r2SCAN predicts that goethite (iron(III) oxide-hydroxide) in No. 62 has a magnetization M of 0.00 Bohr magnetons per atom.
r2SCAN+U predicts that Fe2AsF3 in P-1 has a ρ of 3.78 g/cm³.
PBE predicts that D0a MoNi3 has a rigidity modulus of 90.9 GPa and an elastic modulus of 241 GPa.
r2SCAN predicts that CuSi4P3 in Cm has a ρ of 3.03 g/cm³, an energy of cohesion of 4.28 eV per atom and a D(E_F) of 0.105 per eV per atom.
PBE gives cesium bromodichloride (CsBrCl2) in No. 166 a magnetization M of 0.00 Bohr magnetons per atom.
PBE gives Na13Zn4As3 in No. 160 a heat of formation of -0.21 eV per atom.
r2SCAN+U+rVV10 predicts that K3MoCl5 in Cmcm has a maximum magnetic moment on an individual atom of 2.89 μ_B, a spontaneous magnetization of 0.00 T and a FM stabilisation energy against the most favourable competing order of -28 meV per magnetic atom.
r2SCAN gives CeIrSi2 in No. 63 a ρ of 8.70 g/cm³, an energy above the convex hull of competing phases of 6 meV/atom, an energy of cohesion of 6.11 eV per atom and a D(E_F) of 0.94 per eV per atom.